Within B1WC, ordered Hf₀.₂₅Ti₀.₇₅Se₂ (space group P1, triclinic) is found to have a computed band gap of 0.8 eV.
RuWN (space group P2/m, monoclinic) was studied in PET-OMAD-S (machine-learned potential), where its lowest optical phonon at the zone centre (negative if imaginary) equals 125.6 cm⁻¹.
Within LDA, GaAlIn₂S₄ (space group Cm, monoclinic) is found to have a hole mass (harmonic mean over directions) of 0.430 m_e and an energy of mixing from InAlS2 and InGaS2 in the Ima2 structure of 1.721 meV/atom.
ZnBeIBr₃ (space group P1, triclinic) was studied in LAK (remark: doubtful: it includes the strain energy of another functional's geometry), where its energy of formation equals -1.1 eV per atom.
Within PET-OMAD-S (machine-learned potential), BiVNbTi (space group I4/mmm, tetragonal) (+1% (100) biaxial strain) is found to have a lowest optical phonon at the zone centre (negative if imaginary) of 57.76 cm⁻¹.
Within LDA, Nb₂Mg₃ (space group R3̄m, rhombohedral) is found to have an energy of formation of 0.2 eV per atom.
Within PET-OMat-S (machine-learned potential), Cu₂ScMg (space group P6₃/mmc, hexagonal) is found to have a lowest optical phonon at the zone centre (negative if imaginary) of 96.72 cm⁻¹.
Mn2Pd3Cu (space group P4/mmm) was studied in LDA (remark: doubtful: it includes the strain energy of another functional's geometry), where its energy of formation equals 0.0 eV per atom.
Within GGA-PBEsol, LaCN₂Cl (space group P2₁/m, monoclinic) (remark: without LO-TO splitting) is found to have a top optical phonon of 2043 cm⁻¹.
Within HSE, CrNb₈ (space group I4/mmm, tetragonal) is found to have a computed band gap of 0.0 eV.
Fe2Zn2Ge (space group P-3m1) was studied in GGA-PBEsol, where its bulk modulus equals 117 GPa.
Within GGA-PBEsol, Cu₃Rh₂ (space group R3̄m, rhombohedral) is found to have a density of states within about 0.2 eV of the Fermi level of 1.277 states/eV per atom, a spin polarisation near the Fermi level of -29.73 %, a shear modulus (Hill average) of 72.16 GPa, a Young's modulus (Hill average) of 191.2 GPa, an elastic constant C11 of 294.6 GPa and an elastic constant C12 of 135.6 GPa.
KAgSO4 (space group I-4) was studied in HSE, where its computed smallest direct gap equals 5.129 eV.
Within r²SCAN, Mg3Al3Sb3SO2 (space group Cm) (remark: doubtful: the cell's symmetry or starting geometry may have kept it from a lower structure) is found to have a density of states within about 0.4 eV of the Fermi level of 0.075 states/eV per atom.
AgK₃Te (space group P6₃/m, hexagonal) was studied in HSE (remark: doubtful), where its density of states within about 0.2 eV of the Fermi level equals 0.325 states/eV per atom.
Within M06-HF, B₂Al₄AsSb₅ (space group P3m1, trigonal) ([0001], [11̄00] shear strain component = +6.75%) is found to have a computed band gap of 4.6 eV.
SnRhSr (space group P4/nmm, tetragonal) was studied in r²SCAN, where its lattice constant a equals 4.565 Å, its lattice constant c equals 7.462 Å, its density equals 6.604 g/cm³, its mean distance to the nearest neighbour equals 2.877 Å and its mean distance from Sr to its 8 nearest neighbours equals 3.315 Å.
Within GGA-PBEsol, VTiHfN₃ (space group P3m1, trigonal) (remark: without LO-TO splitting) is found to have a top optical phonon of 591 cm⁻¹.
Within vdW-DF, Te (space group Fmmm) is found to have a density of states within about 0.4 eV of the Fermi level of 0.787 states/eV per atom.
Within HSE03, MnV₃ (space group Cmmm, orthorhombic) is found to have a volume of 12 Å³ per atom.
ordered Sc₀.₇₅Ga₀.₂₅N (space group Cmmm, orthorhombic) (-1.5% (010) biaxial strain) was studied in HSE, where its computed band gap equals 1.6 eV.
Within GGA-PBEsol, InPdCuLa (space group R3m, rhombohedral) is found to have an energy of formation of -0.5 eV per atom.
PtMoHf₂ (space group Fm3̄m, cubic) was studied in PBEsol+DMFT, where its largest lasting moment of a d shell in the paramagnet equals 0.027 μB, its largest instantaneous moment of a d shell equals 1.640 μB and its mass enhancement of the quasiparticles equals 1.022.
Within PET-MAD-S 1.6+D3(BJ) (machine-learned potential), Be2HgZnS4 (space group R3m) is found to have a bulk modulus of 78 GPa.
GaAl₃Nb₄Zr₄ (space group Amm2, orthorhombic) was studied in HSE, where its volume equals 19 Å³ per atom.
Within PBEsol+D3(BJ), AuLaS₃ (space group P2₁/m, monoclinic) (remark: doubtful: it includes the strain energy of another functional's geometry) is found to have an energy of formation of -1.1 eV per atom.
Ni₂TiCoN (space group P4/mmm, tetragonal) was studied in HSE (remark: doubtful), where its computed band gap equals 0.0 eV.
Within HISS, VCr3B2 (space group Fmm2) (+1.6% uniaxial strain along [001]) is found to have a computed band gap of 0.0 eV.
Within r²SCAN, SrCa2AuN (space group P4/mmm) is found to have a density of 5.254 g/cm³, a mean distance to the nearest neighbour of 2.635 Å, a lattice constant a of 4.786 Å, a lattice constant c of 5.227 Å and a mean distance from the Au site to its 12 nearest neighbours of 3.490 Å.
HfTaNi4Si4 (space group Cmmm) (at 10 GPa) was studied in r2SCAN+rVV10, where its computed band gap equals 0.0 eV.
Within r²SCAN, TaGa (space group Cmcm) is found to have a volume of 16 Å³ per atom.
Within HSE, NiIrW₂ (space group Pmm2, orthorhombic) is found to have a volume of 14 Å³ per atom.